1. HfTaV in Imma, no. 74: DFT-r2SCAN density of states N(E) averaged over approximately EF ± 0.2 eV 2.073 states/eV per atom, isotropically averaged Drude plasma energy 3.630 eV, direction-averaged ρλ 7.936 10⁻¹⁶ Ω m²
2. CaNb2O6 in C2/m, no. 12, (001) plane strained biaxially by +0.5%: r2SCAN+D3(BJ)-ATM computed Eg (direct) 4.165 eV
3. Ru2Ga3 in I4/mmm, no. 139, +1.5% [100] uniaxial strain, lateral dimensions fixed: DFT-r2SCAN frequency of the lowest Γ-point optical mode (negative values denote imaginary frequencies) 104.8 1/cm
4. Sc2Se2Te in Immm: mBEEF mean atomic volume 27.7 Å³ per atom
5. TiAg in Pmma, no. 51, (010) plane strained biaxially by -1.2%: HSE03 magnetic moment per atom 0.75 μ_B/atom
6. WNb3Si3Ge in Pm, no. 6: DFT-r2SCAN mean atomic volume 16.0 Å³ per atom
7. ordered AlP0.8As0.2 in I-4m2, no. 119, pressure: 4 GPa: DFT-PBEsol mean atomic volume 20.0 Å³ per atom
8. YAg2Al in P63/mmc, no. 194: DFT-HSE06 (remark: doubtful: it includes the strain energy of another functional's geometry) heat of formation -0.35 eV/atom
9. K2CdSiTe4 in I-42m, no. 121, shear strain of +1.2% between the [110] and [001] directions: WC computed energy band gap 0.91 eV
10. GaAlSeS in P3m1: MS0 electron effective mass 0.55 m_e
11. Ru2NiAl2 in I4mm, no. 107: BEEF-vdW density of states N(E) averaged over approximately EF ± 0.4 eV 1.124 states/eV per atom
12. AgSO4 in P-1, no. 2, (010) plane strained biaxially by +1.5%: DFT-PBEsol density of states N(E) averaged over approximately EF ± 0.4 eV 0.312 states/eV per atom, energy relative to the unstrained structure 0.631 meV/atom, average in-plane stress (σxx + σyy)/2 (tensile > 0) 0.477 GPa
13. TaNbSiC3 in P3m1, no. 156, with the lattice vectors of TaCrSiC3: DFT-r2SCAN mean nearest-neighbor separation 1.945 Å, ⟨d⟩ from the Nb site to its 4 NNs 2.034 Å
14. WRuAg2 in I-4m2, no. 119: PET-OMat-S (machine-learned potential) heat of formation 0.58 eV/atom
15. Rh5Co in P4/mmm, no. 123: DFT-PBEsol mean atomic volume 13.0 Å³ per atom
16. Na2LaBiTe4 in P2/m, no. 10: DFT-r2SCAN electron effective mass 0.26 m_e